Computed values

## Au (Fm-3m, cubic), substitutional Cr on the Au site at the maximum of the generalized stacking fault energy (GSFE) curve for 1/6[11-2] slip on the (111) plane
RPBE on r2SCAN geometries results
remark: not checked against measurements
segregation energy at the site closest to the fault plane (negative = bound): 0.061 eV
segregation energy at the lowest-energy site near the fault (negative = bound): 0.002 eV